Calculated properties

Formula  Space group  Case  Theory  Remark  Result
In2BPAs2  Imm2  -  OFR2  doubtful: it includes the strain energy of another functional's geometry  E_f 0.02 eV atom⁻¹
Cd6LaSc  P4/mmm  +1.6% biaxial strain in the (001) plane, other dimensions held  PET-OMAD-S (machine-learned potential)  -  strain energy per atom 4.185 meV per atom; direction-averaged in-plane stress σip (positive for tension) 1.792 GPa
Ba2TaO4  I4/mmm  -1.6% uniaxial strain parallel to [001]  DFT (PBEsol)  -  calculated band gap Eg 0.00 eV
Mn3Ga  Pmm2  -  r2SCAN meta-GGA  -  energy relative to the P63/mmc phase 71.90 meV per atom; polycrystalline Poisson's ratio ν (Hill average) 0.220; isotropic aggregate VP 4.789 km/s; polycrystalline shear wave velocity 2.870 km/s; ΘD (elastic) 385.7 K
RbAg2TlSe2  Pmma  -  HSE06 hybrid DFT  -  cell volume per atom 28.7 Å³ per atom
BePbHgSe3  Cm  -  TM  -  harmonic average of the effective mass of holes over crystal directions 0.719 m_0
HfSn2Te6  C2/m  -0.5% uniaxial strain along [001]  rev-vdW-DF2  doubtful  density of electronic states g(E) within roughly 0.2 eV on either side of the Fermi level 0.634 states/eV per atom
BaAg2GeSSe3  P1  -  LAK  -  harmonic average of the effective mass of holes over crystal directions 0.448 m_0
ordered Ga0.875Al0.125N  Cm  at 8 gigapascals  r2SCAN meta-GGA  -  cell volume per atom 10.9 Å³ per atom
Ag8Ga  I4/mmm  -  r2SCAN meta-GGA  doubtful  density of electronic states g(E) within roughly 0.2 eV on either side of the Fermi level 0.288 states/eV per atom
Gd2Cu2In  P4/mbm  -  DFT (PBEsol)  -  frequency of the lowest Γ-point optical mode (negative values denote imaginary frequencies) 69.55 1/cm
Ba2SrSn2O7  I4/mmm  -  MS2  -  average electron effective mass 0.35 m_0
CoNiSi2  P21  ε_biax = +3.6% in the (010) plane  r2SCAN meta-GGA  -  direction-averaged in-plane stress σip (positive for tension) 11.85 GPa
Nb3ZnIn2  P4/mmm  at 9 gigapascals  r2SCAN meta-GGA  -  cell volume per atom 17.2 Å³ per atom
Al3Sc2In2N7  I4/mmm  -  DFT (PBEsol)  -  average electron effective mass 0.28 m_0
Os4FeGa5  P4/mmm  ε_biax = +1.6% in the (110) plane  r²SCAN+SOC  -  density of electronic states g(E) within roughly 0.2 eV on either side of the Fermi level 0.704 states/eV per atom; maximum local spin moment 2.331 Bohr magnetons; largest single-atom μ_orb (magnitude) 0.076 Bohr magnetons